Computed values

An In atom (bonded to 6 O at 2.08 to 2.33 Å) in InGaZnO4 quenched into the amorphous state at 3 K ps⁻¹ (defect-free quenched configuration #3) was studied in r2SCAN (remark: such values missed their lab check, which had only other elements; a learned potential made the glass), where its ¹¹⁵In quadrupole coupling C_Q (eQV_zz/h) equals 153 MHz and its EFG asymmetry parameter η equals 0.67.

polar orthorhombic (Pca21) HfO2 with Gd on 6.25% of the cation sites and compensating vacancies on 1.56% of the O sites (stress-free, one quasi-random Hf30Gd2O63 cell, single domain, axis 1 the long one and 3 along the polarization as counted from fluorite) was studied in PBEsol (remark: not checked against measurements), where its piezoelectric charge coefficient (d33) equals -2.2 pm/V, its piezoelectric charge coefficient (d31) equals -2.2 pm/V, its piezoelectric charge coefficient (d32) equals -2.1 pm/V, its piezoelectric charge coefficient (d15) equals -2.5 pm/V, its piezoelectric charge coefficient (d24) equals 7.6 pm/V and its d33,f of a substrate-clamped film along the c axis equals -3.61 pm/V.